Formula, System, Method, Remark, Result
amorphous indium gallium zinc oxide with an atomic ratio of In:Ga:Zn = 1:3:2, "O atom (bonded to 2 Ga and 1 Zn at 1.83 to 2.21 Å), undefected host, quenched structure no. 2", r2SCAN, such values missed their lab check; a learned potential made the glass, electric quadrupole coupling constant C_Q of the O-17 nucleus 4.45 MHz; EFG tensor asymmetry 0.70
amorphous indium gallium zinc oxide with an atomic ratio of In:Ga:Zn = 3:1:2, "O atom (bonded to 3 In and 1 Ga; 2.44 Å from the defect) at interstitial H (charge -1; as H on metal; nearest metals Ga at 1.7 Å, In at 1.9 Å, Zn at 2.2 Å, Ga at 3.0 Å and In at 3.4 Å)", HSE06 on r2SCAN geometries, such values missed their lab check; a learned potential made the glass; the structure isn't a minimum in HSE06; usually not the lowest form at this charge, electric quadrupole coupling constant C_Q of the O-17 nucleus -1.81 MHz
In-Ga-O in the amorphous phase (In:Ga at. ratio 3:1), "O atom (bonded to 1 In and 2 Ga; to 2 In and 2 Ga without the defect; 2.98 Å from the defect) at interstitial H (charge -1; as a hydroxyl; nearest metals In at 2.7 Å, In at 2.7 Å, In at 2.7 Å, Ga at 2.8 Å and In at 3.2 Å)", HSE06 on r2SCAN geometries, "such values missed their lab check; a learned potential made the glass; metals trap two of the electrons, and in HSE06 such forms are almost never as stable as charge +1; includes a lasting rearrangement of the glass", electric quadrupole coupling constant C_Q of the O-17 nucleus 4.06 MHz
amorphous indium gallium zinc oxide with an atomic ratio of In:Ga:Zn = 2:3:1, "O atom (bonded to 1 In, 1 Ga and 2 Zn; 3.76 Å from the defect) at interstitial H (charge +1; as a hydroxyl; nearest metals Ga at 2.4 Å, Ga at 2.7 Å, In at 2.7 Å, Zn at 2.8 Å and Ga at 2.9 Å)", r2SCAN, such values missed their lab check; a learned potential made the glass, electric quadrupole coupling constant C_Q of the O-17 nucleus 2.87 MHz; EFG tensor asymmetry 0.80
low-density amorphous structure of InGaZnO₄ at 4.75 grams per cubic centimetre, "O atom (bonded to 2 In and 1 Zn; 2.96 Å from the defect) at an O vacancy (charge +2; the missing O was bonded to 2 In and 1 Ga; nearest metals Ga at 2.0 Å, In at 2.4 Å, Zn at 2.8 Å, Ga at 2.8 Å and In at 2.8 Å)", LAK on r2SCAN geometries, such values missed their lab check; a learned potential made the glass; includes a lasting rearrangement of the glass, electric quadrupole coupling constant C_Q of the O-17 nucleus 4.24 MHz
amorphous indium gallium zinc oxide with an atomic ratio of In:Ga:Zn = 3:1:1, "O atom (bonded to 2 In and 1 Ga at 1.83 to 2.19 Å), undefected host, quenched structure no. 4", HSE06 on r2SCAN geometries, such values missed their lab check; a learned potential made the glass, electric quadrupole coupling constant C_Q of the O-17 nucleus 5.77 MHz
In-Ga-O in the amorphous phase (In:Ga at. ratio 1:5), "O atom (bonded to 1 In and 2 Ga; 2.62 Å from the defect) at an O vacancy holding two H (charge +2; as one H on metal and a hydroxyl; the missing O was bonded to 1 In and 3 Ga; nearest metals Ga at 1.9 Å, Ga at 2.2 Å, Ga at 2.3 Å, In at 2.5 Å and Ga at 3.6 Å)", HSE06 on r2SCAN geometries, such values missed their lab check; a learned potential made the glass, electric quadrupole coupling constant C_Q of the O-17 nucleus 6.00 MHz
In-Zn-O in the amorphous phase (In:Zn at. ratio 1:3), "O atom (bonded to 4 Zn at 1.90 to 2.12 Å), undefected host, quenched structure no. 3", HSE06 on r2SCAN geometries, such values missed their lab check; a learned potential made the glass, electric quadrupole coupling constant C_Q of the O-17 nucleus -2.27 MHz